DFT results

La3Ir3Si (C2/m) by r2SCAN → unscreened Drude plasma energy 2.24 eV, smallest eigenvalue of the unscreened plasma frequency tensor 1.71 eV, energy of the lowest-lying plasmon 13.30 eV, fraction of incident sunlight absorbed by an opaque specimen 44 %, fraction of daylight transmitted by a 10-nm-thick film 21 %, hyperbolic bandwidth 0.00 eV
BaMg4Sn2 (P42/mnm) by r2SCAN → unscreened Drude plasma energy 2.87 eV, smallest eigenvalue of the unscreened plasma frequency tensor 2.59 eV, energy of the lowest-lying plasmon 11.18 eV, fraction of incident sunlight absorbed by an opaque specimen 42 %, fraction of daylight transmitted by a 10-nm-thick film 19 %, hyperbolic bandwidth 0.00 eV
orthorhombic FeOsSc (No. 74) by r2SCAN → unscreened Drude plasma energy 4.15 eV, smallest eigenvalue of the unscreened plasma frequency tensor 3.51 eV, energy of the lowest-lying plasmon 18.45 eV, −ε′/ε″ (633 nm) 0.11, fraction of incident sunlight absorbed by an opaque specimen 40 %, fraction of daylight transmitted by a 10-nm-thick film 19 %
cubic HfMgPt2 (No. 225) by r2SCAN → unscreened Drude plasma energy 7.08 eV, energy of the lowest-lying plasmon 12.39 eV, −ε′/ε″ (633 nm) 1.9, fraction of incident sunlight absorbed by an opaque specimen 29 %, fraction of daylight transmitted by a 10-nm-thick film 61 %, average imaginary part of the interband relative permittivity (800–2500 nm) 26